crystal, symmetry, case, method, result
cubic strontium titanate, -, "Ce-for-Sr substitution, with 12.5% cerium", HSE06, theoretical gap between filled and empty levels 0.000 eV; largest spin moment on one atom 0.973 μB
Ag1 La1 Se3 Sr1, "P21/m, #11", -, PBEsol, volume 27 Å³/atom